Computed values

C13H15FN2O2 [C2/c] by r2SCAN+rVV10 -> number of electrons in occupied 2p states per N atom 3.8, occupied N 2p band centre relative to the VBM -6.12 eV, number of electrons in occupied 2p states per F atom 5.7, occupied F 2p band centre relative to the VBM -3.42 eV
Zn$_5$Ni$_5$Y$_2$ [Pmmm, No. 47] by DFT (r2SCAN) -> average QTAIM charge of Y 1.72 e, average QTAIM charge of Ni -0.51 e, average QTAIM charge of Zn -0.17 e
Lu6Mn23 [Fm-3m] by DFT (r2SCAN) -> B$_0$ 72 GPa
Bi$_2$RuZr$_3$Sc$_3$ [P$\bar{6}$2m, No. 189] by DFT (r2SCAN) -> L* 74, a* (CIELAB colour) 4, color parameter b* 1, CIELAB chroma C* 4